Computed values

With DFT (PBE), we obtain for a Zn-on-Ga substitution (Zn(Ga)) in Al₃GaO₆ [#8] (1-in-4 replacement) a ΔE_sub of 3.0 eV.

Calculations on a Nb-on-Ta substitution (Nb(Ta)) (site 1 of 4) in TaSiC₂ [#156] (1-in-12 replacement) with DFT (PBE) (remark: doubtful: it includes the strain energy of another functional's geometry) yield a ΔE_sub of 0.2 eV.

Calculations on a Si-on-Ge substitution (Si(Ge)) in Mg₂TiGeO₆ [#146] (1-in-4 replacement) with DFT (PBE) (remark: doubtful: it includes the strain energy of another functional's geometry) yield a ΔE_sub of -2.8 eV.

Calculations on a S-on-N substitution (S(N)) (site 3 of 8) in Ge₃Si₃N₈ [#6] (1-in-16 replacement) with DFT (PBE) (remark: doubtful: it includes the strain energy of another functional's geometry) yield a ΔE_sub of 3.9 eV.

With r2SCAN meta-GGA, we obtain for a Nb-on-Zr substitution (Nb(Zr)) in HfZrN [#31] (1-in-8 replacement) a ΔE_sub of 0.5 eV.

With DFT (PBEsol), we obtain for a Li-on-Mg substitution (Li(Mg)) in MgScB₄ [#47] (1-in-4 replacement) a ΔE_sub of 0.4 eV.

With PET-MAD-S 1.6 (machine-learned potential), we obtain for a Pt-on-Ir substitution (Pt(Ir)) in LaIrIn₅ [#123] (1-in-4 replacement) a ΔE_sub of -0.5 eV.

Calculations on a Ni-on-Pt substitution (Ni(Pt)) in Mo₆IrPt [#200] (1-in-4 replacement) with DFT (PBE) yield a ΔE_sub of 0.4 eV.

Calculations on an Al-on-Ge substitution (Al(Ge)) in GeSi₅ [#2] (1-in-4 replacement) with DFT (PBE) (remark: doubtful) yield a ΔE_sub of 0.7 eV.

Calculations on a Na-on-Ca substitution (Na(Ca)) in cesium calcium hydride (CsCaH₃) [#166] (ε_biaxial = -1%, strain plane (111) in the ordered-cell basis, doping level 1/7) with MACE-MPA-0+D3(BJ) (machine-learned potential) yield a ΔE_sub of 2.5 eV.

With DFT (PBEsol), we obtain for a W-on-Cr substitution (W(Cr)) in Li₂Cr₃TeO₈ [#166] (1-in-6 replacement) a ΔE_sub of 1.2 eV.

Calculations on a Br-on-Se substitution (Br(Se)) in 2H β-gallium selenide (+2.4% (0001) epitaxial strain, dopant fraction 1/16) with PBEsol+D3(BJ) (remark: doubtful: it includes the strain energy of another functional's geometry) yield a ΔE_sub of 0.4 eV.

With SevenNet-0 (machine-learned potential), we obtain for a N-on-O substitution (N(O)) (next to 3 Cd and 1 Sn) in inverse spinel cadmium stannate [#74] (1-in-16 replacement) a ΔE_sub of 4.4 eV.

With DFT (PBEsol), we obtain for a Zr-on-Th substitution (Zr(Th)) in thorium hexaboride (ThB₆) [#221] (1-in-4 replacement) (remark: doubtful) a ΔE_sub of 2.5 eV.

Calculations on a Ta-on-Ti substitution (Ta(Ti)) (8-fold site) in Ti₅Ge₃ [#193] (1-in-20 replacement) with RPBE (remark: doubtful: it includes the strain energy of another functional's geometry) yield a ΔE_sub of 0.5 eV.

With BLYP, we obtain for a F-on-O substitution (F(O)) in cesium superoxide (CsO₂) [#139] (-2% (001) epitaxial strain, dopant fraction 1/16) (remark: doubtful: it includes the strain energy of another functional's geometry) a ΔE_sub of -1.0 eV.